DFT results

DFT (r2SCAN) gives hexagonal SrAuAl in P-6m2 a magnetic moment of 0.00 μB/atom.

hybrid DFT (HSE06) gives triclinic thulium hafnate in P1 a static dielectric constant of 20.4.

DFT (r2SCAN) gives tetragonal BaPt50 in I4/m a shear modulus of 48 GPa and a Young's modulus of 135 GPa.

r2SCAN+rVV10 predicts that tetragonal BaAg2GeS4 in I-42m has a density of 4.95 g/cm³ and a cohesive energy of 4.05 eV/atom. In experiments on it, the density is 4.93 g/cm³ (tetragonal, calculated from X-ray cell).

DFT (r2SCAN) predicts that orthorhombic Ir4Si in Cmmm has a density of 18.12 g/cm³, a cohesive energy of 6.76 eV/atom and a states at Fermi level of 0.891 per eV per atom.

r2SCAN+U gives harmunite (monocalcium ferrite) a density of 4.80 g/cm³ and an energy above competing phases of -8 meV/atom. In the lab, it shows a density of 4.68 g/cm³.

DFT (r2SCAN) gives trigonal Co2Ni7 in P-31m an elongation of the equilibrium shape of 1, a flatness of the equilibrium shape of 1.07, a mean surface energy of the equilibrium shape of 2.27 J/m², a formation energy of a 5 nm particle of 0.195 eV per atom and a sphericity of the equilibrium shape of 0.93.

hybrid DFT (HSE06) predicts that alpha-arsenic monosulfide has a calculated least direct gap of 2.35 eV.

DFT (r2SCAN) predicts that Na2Ti2As2O in I4/mmm has a bulk modulus of 67 GPa.

r2SCAN+rVV10 gives monoclinic CaMgCl4 in P2/m a volume of 24.2 Å³/atom.

DFT (r2SCAN) predicts that CsCu2S2 in I4/mmm has a magnetic moment of 0.00 μB/atom.

hybrid DFT (HSE06) gives tetragonal Be2GeSiP4 in I-4 a magnetic moment of 0.00 μB/atom.

DFT (r2SCAN) predicts that a (110) slab of Heusler ScAg2In has a work function of 4.15 eV.

hybrid DFT (HSE06) predicts that tetragonal YAl15N16 in P-42m has a calculated band gap of 3.90 eV.

hybrid DFT (HSE06) predicts that LaTaO4 in P2/c has a calculated least direct gap of 5.83 eV and a calculated band gap with spin-orbit coupling of 5.53 eV.

DFT (r2SCAN) predicts that monoclinic Si7C7H9 in C2/m has an electronic permittivity by r2SCAN of 4.16.

DFT (PBEsol) gives a (001) slab of monoclinic Be2Ga2Al4O11 in C2/c an ionization potential of 6.99 eV.

learned potential, on a structure that it relaxed and DFT didn't predicts that a (112) slab of orthorhombic YAu2Ga in Cmcm (slab: large) has an adsorption energy of H by a learned potential, on a structure that it relaxed and DFT didn't of -0.22 eV.

r2SCAN+rVV10 gives rhombohedral Rb8HBr4F3 in R-3m a magnetic moment of 0.00 μB/atom.

diffusion Monte Carlo on cohesion (with LDA's fixed nodes) gives tetragonal Na2MgSbBr in P4/nmm a cohesive energy by diffusion Monte Carlo of 2.64 eV per atom.

DFT (r2SCAN) gives tetragonal In3GaN4 in I-42m an electronic permittivity by r2SCAN of 8.68.

r2SCAN+rVV10 gives NaScMgB3 in P-3m1 a volume of 13.9 Å³/atom.

DFT (r2SCAN) predicts that monoclinic BaSr(O2)2 in C2/m has a shear modulus of 43 GPa and a Young's modulus of 110 GPa.

DFT (r2SCAN) predicts that monoclinic Rb2Ta2WTeO12 in C2/m has a volume of 15.3 Å³/atom.